Calculated properties

We ran r2SCAN+U on alpha-MnB₂O₄ and found that its net magnetic moment is 0.00 μB/atom.